## sodium oxide (NaO) [P6_3/mmc], N at the O position, 1 in 16
TPSSh results
calculated width of the largest electronic gap close to EF: 1.267 eV
calculated HOMO-LUMO gap: 0.000 eV
net spin magnetic moment per cell: 1 Bohr magnetons
maximum local spin moment: 0.500 Bohr magnetons